We ran r2SCAN on Zr2B [R-3m] and found that its E$_f$ is -0.5 eV atom⁻¹.

When BaLaPd$_2$Sb$_2$ [P$\bar{3}$m1] is calculated with r2SCAN, the E$_f$ is -1.2 eV atom⁻¹.

When TaBSe [R-3m] is calculated with r2SCAN+D4, the E$_f$ is -0.9 eV atom⁻¹.

We ran r2SCAN on MnFePd$_5$Cd [P4/mmm] and found that its E$_f$ is -0.3 eV atom⁻¹.

When Sc$_4$Ni$_2$Hg$_5$ [I4/mmm] is calculated with r2SCAN, the E$_f$ is -0.3 eV atom⁻¹.

We ran r2SCAN on ZrTa2AlC2 [P63/mmc] and found that its E$_f$ is -0.7 eV atom⁻¹.

We ran r2SCAN on Sc2NbC2 [C2/c] and found that its E$_f$ is -0.7 eV atom⁻¹.

When MnPt$_5$Sb [P4/mmm] is calculated with r2SCAN, the E$_f$ is -0.5 eV atom⁻¹.

When Sr6Sb3O2 [I4/mmm] is calculated with r2SCAN+rVV10, the E$_f$ is -1.9 eV atom⁻¹.

We ran r2SCAN+rVV10 on Ge$_4$Te$_3$S [R3m] and found that its E$_f$ is -0.1 eV atom⁻¹.

When Sr3Ga2As4 [C2/c] is calculated with r2SCAN+rVV10, the E$_f$ is -1.1 eV atom⁻¹.

We ran r2SCAN+rVV10 on TlLaHfO$_4$ [P4/nmm] and found that its E$_f$ is -3.1 eV atom⁻¹.

When Mg$_4$TiN$_4$ [P$\bar{1}$] is calculated with r2SCANh, the E$_f$ is -1.2 eV atom⁻¹.

We ran r2SCAN on SmBN2 [R-3c] and found that its E$_f$ is -1.6 eV atom⁻¹.

When Ta$_4$SiC$_2$ [P6$_3$/mmc] is calculated with r2SCAN, the E$_f$ is -0.6 eV atom⁻¹.

When LaMnN2 [I-42d] is calculated with r2SCAN, the E$_f$ is -0.9 eV atom⁻¹.